DFT results

r²SCAN gives Mg3NiGa3Ge2 [P-62m] a 4s orbital population per Ge atom (occupied states) of 1.5, a centroid of the occupied Ge 4s PDOS (E$_{F}$ = 0) of -8.70 eV, a 4p orbital population per Ge atom (occupied states) of 3.6 and a centroid of the occupied Ge 4p PDOS (E$_{F}$ = 0) of -3.13 eV.
r²SCAN predicts that Mn$_{2}$PtAu$_{4}$ [C2/m] has a 3d orbital population per Mn atom (occupied states) of 5.5, a centroid of the occupied Mn 3d PDOS (E$_{F}$ = 0) of -3.33 eV, a 5d orbital population per Pt atom (occupied states) of 9.3, a centroid of the occupied Pt 5d PDOS (E$_{F}$ = 0) of -2.95 eV, a 5d orbital population per Au atom (occupied states) of 9.7 and a centroid of the occupied Au 5d PDOS (E$_{F}$ = 0) of -4.78 eV.
r²SCAN predicts that LaIrZn2 [R3m] has a 5d orbital population per La atom (occupied states) of 2.4, a centroid of the occupied La 5d PDOS (E$_{F}$ = 0) of -2.45 eV, a 4f orbital population per La atom (occupied states) of 0.2, a centroid of the occupied La 4f PDOS (E$_{F}$ = 0) of -1.71 eV, a 5d orbital population per Ir atom (occupied states) of 8.4 and a centroid of the occupied Ir 5d PDOS (E$_{F}$ = 0) of -2.44 eV.
r²SCAN+U gives Ag$_{3}$MnCl$_{2}$F$_{6}$ [C2/m] a 2p orbital population per F atom (occupied states) of 5.6 and a centroid of the occupied F 2p PDOS (E$_{F}$ = 0) of -3.96 eV.
r²SCAN+rVV10 predicts that C24H32N4O6 [P-1] has a 2p orbital population per N atom (occupied states) of 3.6 and a centroid of the occupied N 2p PDOS (E$_{VBM}$ = 0) of -4.58 eV.
r²SCAN gives Mg$_{2}$Pd$_{4}$GaSn [R$\bar{3}$m] a 5s orbital population per Sn atom (occupied states) of 1.4, a centroid of the occupied Sn 5s PDOS (E$_{F}$ = 0) of -8.29 eV, a 5p orbital population per Sn atom (occupied states) of 3.2 and a centroid of the occupied Sn 5p PDOS (E$_{F}$ = 0) of -3.66 eV.
r²SCAN predicts that Ba$_{6}$Bi$_{6}$O$_{17}$ [Immm] has a 2p orbital population per O atom (occupied states) of 5.1 and a centroid of the occupied O 2p PDOS (E$_{F}$ = 0) of -3.44 eV.
r²SCAN+rVV10 predicts that CaLaN [P4/nmm] has a 5d orbital population per La atom (occupied states) of 1.7, a centroid of the occupied La 5d PDOS (E$_{F}$ = 0) of -2.29 eV, a 4f orbital population per La atom (occupied states) of 0.2, a centroid of the occupied La 4f PDOS (E$_{F}$ = 0) of -2.29 eV, a 2p orbital population per N atom (occupied states) of 4.1 and a centroid of the occupied N 2p PDOS (E$_{F}$ = 0) of -2.63 eV.
r²SCAN+rVV10 gives BaSr$_{2}$AsN [P4/mmm] a 5p orbital population per Ba atom (occupied states) of 5.9, a centroid of the occupied Ba 5p PDOS (E$_{F}$ = 0) of -13.46 eV, a 4s orbital population per As atom (occupied states) of 1.8, a centroid of the occupied As 4s PDOS (E$_{F}$ = 0) of -9.98 eV, a 4p orbital population per As atom (occupied states) of 4.8 and a centroid of the occupied As 4p PDOS (E$_{F}$ = 0) of -1.97 eV.
r²SCAN predicts that ScMg$_{2}$Au$_{3}$ [P$\bar{3}$m1] has a 3d orbital population per Sc atom (occupied states) of 2.0, a centroid of the occupied Sc 3d PDOS (E$_{F}$ = 0) of -2.52 eV, a 5d orbital population per Au atom (occupied states) of 9.7 and a centroid of the occupied Au 5d PDOS (E$_{F}$ = 0) of -5.09 eV.
r²SCAN predicts that Ho$_{2}$FeGa$_{8}$ [P4/mmm] has a 4p orbital population per Ga atom (occupied states) of 2.0 and a centroid of the occupied Ga 4p PDOS (E$_{F}$ = 0) of -3.55 eV.
r²SCAN gives Sc$_{3}$AgAu$_{2}$ [P4/mmm] a 3d orbital population per Sc atom (occupied states) of 1.9, a centroid of the occupied Sc 3d PDOS (E$_{F}$ = 0) of -2.24 eV, a 4d orbital population per Ag atom (occupied states) of 9.7, a centroid of the occupied Ag 4d PDOS (E$_{F}$ = 0) of -5.33 eV, a 5d orbital population per Au atom (occupied states) of 9.6 and a centroid of the occupied Au 5d PDOS (E$_{F}$ = 0) of -5.24 eV.
r²SCAN gives Zr$_{2}$MnNi$_{9}$ [P4/mmm] a 4d orbital population per Zr atom (occupied states) of 3.3, a centroid of the occupied Zr 4d PDOS (E$_{F}$ = 0) of -3.18 eV, a 3d orbital population per Mn atom (occupied states) of 5.6, a centroid of the occupied Mn 3d PDOS (E$_{F}$ = 0) of -2.68 eV, a 3d orbital population per Ni atom (occupied states) of 8.8 and a centroid of the occupied Ni 3d PDOS (E$_{F}$ = 0) of -2.06 eV.
r²SCAN predicts that ordered PdSn$_{0.5}$Ge$_{0.5}$ [Pmc2$_{1}$] has a 4s orbital population per Ge atom (occupied states) of 1.5, a centroid of the occupied Ge 4s PDOS (E$_{F}$ = 0) of -8.68 eV, a 4p orbital population per Ge atom (occupied states) of 2.6 and a centroid of the occupied Ge 4p PDOS (E$_{F}$ = 0) of -3.68 eV.
r²SCAN gives K$_{3}$Au$_{5}$Tl [Imma] a 6p orbital population per Tl atom (occupied states) of 2.3 and a centroid of the occupied Tl 6p PDOS (E$_{F}$ = 0) of -1.99 eV.
r²SCAN gives Pd4Au3Ga2 [C2/m] a 4d orbital population per Pd atom (occupied states) of 9.4, a centroid of the occupied Pd 4d PDOS (E$_{F}$ = 0) of -2.85 eV, a 5d orbital population per Au atom (occupied states) of 9.7, a centroid of the occupied Au 5d PDOS (E$_{F}$ = 0) of -4.46 eV, a 4s orbital population per Ga atom (occupied states) of 1.2 and a centroid of the occupied Ga 4s PDOS (E$_{F}$ = 0) of -6.89 eV.
r²SCAN predicts that LaNiPt$_{2}$Al$_{4}$ [R$\bar{3}$m] has a 5d orbital population per Pt atom (occupied states) of 9.0, a centroid of the occupied Pt 5d PDOS (E$_{F}$ = 0) of -4.32 eV, a 3p orbital population per Al atom (occupied states) of 2.2 and a centroid of the occupied Al 3p PDOS (E$_{F}$ = 0) of -3.95 eV.
r²SCAN+rVV10 predicts that TiNb$_{2}$Se$_{6}$ [C2/m] has a 3d orbital population per Ti atom (occupied states) of 2.7, a centroid of the occupied Ti 3d PDOS (E$_{F}$ = 0) of -2.95 eV, a 4d orbital population per Nb atom (occupied states) of 4.1, a 4p orbital population per Se atom (occupied states) of 4.4 and a centroid of the occupied Se 4p PDOS (E$_{F}$ = 0) of -3.34 eV.
r²SCAN+rVV10 predicts that C$_{14}$H$_{14}$ClNO$_{2}$S [P$\bar{1}$] has a 2p orbital population per C atom (occupied states) of 2.9, a centroid of the occupied C 2p PDOS (E$_{VBM}$ = 0) of -4.51 eV, a 1s orbital population per H atom (occupied states) of 0.7, a centroid of the occupied H 1s PDOS (E$_{VBM}$ = 0) of -5.26 eV, a 2p orbital population per O atom (occupied states) of 4.8 and a centroid of the occupied O 2p PDOS (E$_{VBM}$ = 0) of -3.69 eV.
r²SCAN gives La$_{3}$Fe$_{4}$Al$_{2}$ [C2/m] a 3p orbital population per Al atom (occupied states) of 2.5 and a centroid of the occupied Al 3p PDOS (E$_{F}$ = 0) of -2.23 eV.
r²SCAN+rVV10 gives Ba$_{8}$Bi$_{5}$As [I$\bar{4}$] a 5p orbital population per Ba atom (occupied states) of 6.0, a centroid of the occupied Ba 5p PDOS (E$_{F}$ = 0) of -13.31 eV, a 6s orbital population per Bi atom (occupied states) of 1.8, a centroid of the occupied Bi 6s PDOS (E$_{F}$ = 0) of -9.41 eV, a 6p orbital population per Bi atom (occupied states) of 4.7 and a centroid of the occupied Bi 6p PDOS (E$_{F}$ = 0) of -0.83 eV.
r²SCAN predicts that Ti$_{3}$RuCu$_{2}$ [P4/mmm] has a 3d orbital population per Ti atom (occupied states) of 2.9, a centroid of the occupied Ti 3d PDOS (E$_{F}$ = 0) of -2.05 eV, a 4d orbital population per Ru atom (occupied states) of 7.4, a centroid of the occupied Ru 4d PDOS (E$_{F}$ = 0) of -3.06 eV, a 3d orbital population per Cu atom (occupied states) of 9.6 and a centroid of the occupied Cu 3d PDOS (E$_{F}$ = 0) of -3.53 eV.
r²SCAN+U predicts that MnVSb$_{2}$O$_{8}$ [Cmmm] has a 3d orbital population per Mn atom (occupied states) of 4.9, a centroid of the occupied Mn 3d PDOS (E$_{VBM}$ = 0) of -4.21 eV, a 3d orbital population per V atom (occupied states) of 3.0, a centroid of the occupied V 3d PDOS (E$_{VBM}$ = 0) of -2.19 eV, a 5s orbital population per Sb atom (occupied states) of 0.7 and a centroid of the occupied Sb 5s PDOS (E$_{VBM}$ = 0) of -9.79 eV.
r²SCAN gives TaMn$_{2}$B$_{4}$ [Immm] a 5d orbital population per Ta atom (occupied states) of 4.0, a centroid of the occupied Ta 5d PDOS (E$_{F}$ = 0) of -4.84 eV, a 3d orbital population per Mn atom (occupied states) of 5.7, a centroid of the occupied Mn 3d PDOS (E$_{F}$ = 0) of -2.78 eV, a 2p orbital population per B atom (occupied states) of 2.6 and a centroid of the occupied B 2p PDOS (E$_{F}$ = 0) of -5.68 eV.
r²SCAN gives ScCu$_{2}$Zn$_{9}$ [P6/mmm] a 3d orbital population per Sc atom (occupied states) of 2.3, a centroid of the occupied Sc 3d PDOS (E$_{F}$ = 0) of -1.70 eV, a 3d orbital population per Cu atom (occupied states) of 9.8, a centroid of the occupied Cu 3d PDOS (E$_{F}$ = 0) of -3.55 eV, a 3d orbital population per Zn atom (occupied states) of 10 and a centroid of the occupied Zn 3d PDOS (E$_{F}$ = 0) of -7.75 eV.
r²SCAN gives La3SbO3 [C2/m] a 5d orbital population per La atom (occupied states) of 1.4, a centroid of the occupied La 5d PDOS (E$_{VBM}$ = 0) of -4.12 eV, a 4f orbital population per La atom (occupied states) of 0.2, a centroid of the occupied La 4f PDOS (E$_{VBM}$ = 0) of -3.40 eV, a 5s orbital population per Sb atom (occupied states) of 1.6 and a centroid of the occupied Sb 5s PDOS (E$_{VBM}$ = 0) of -8.60 eV.
r²SCAN predicts that YMg2GeN [P4/mmm] has a 2p orbital population per N atom (occupied states) of 4.7 and a centroid of the occupied N 2p PDOS (E$_{F}$ = 0) of -4.25 eV.
r²SCAN+rVV10 predicts that TbAg3(CN)6·3H2O [P63/mcm] has a 4d orbital population per Ag atom (occupied states) of 9.7, a centroid of the occupied Ag 4d PDOS (E$_{VBM}$ = 0) of -3.27 eV, a 5d orbital population per Tb atom (occupied states) of 1.3, a centroid of the occupied Tb 5d PDOS (E$_{VBM}$ = 0) of -4.90 eV, a 2p orbital population per C atom (occupied states) of 2.5 and a centroid of the occupied C 2p PDOS (E$_{VBM}$ = 0) of -3.73 eV.
r²SCAN predicts that LaCoPd2Ga4 [R-3m] has a 5d orbital population per La atom (occupied states) of 2.1, a centroid of the occupied La 5d PDOS (E$_{F}$ = 0) of -1.99 eV, a 4f orbital population per La atom (occupied states) of 0.1, a centroid of the occupied La 4f PDOS (E$_{F}$ = 0) of -1.43 eV, a 3d orbital population per Co atom (occupied states) of 7.9 and a centroid of the occupied Co 3d PDOS (E$_{F}$ = 0) of -2.27 eV.
r²SCAN+rVV10 gives LaAu$_{3}$(CN)$_{6}$·3H$_{2}$O [P6$_{3}$/mcm] a 1s orbital population per H atom (occupied states) of 0.4 and a centroid of the occupied H 1s PDOS (E$_{VBM}$ = 0) of -8.42 eV.
r²SCAN predicts that Y2Rh3Sb [P63/mmc] has a 5p orbital population per Sb atom (occupied states) of 3.3 and a centroid of the occupied Sb 5p PDOS (E$_{F}$ = 0) of -4.25 eV.
r²SCAN predicts that FeIr [Cm] has a 3d orbital population per Fe atom (occupied states) of 6.5, a centroid of the occupied Fe 3d PDOS (E$_{F}$ = 0) of -3.45 eV, a 5d orbital population per Ir atom (occupied states) of 8.0 and a centroid of the occupied Ir 5d PDOS (E$_{F}$ = 0) of -3.69 eV.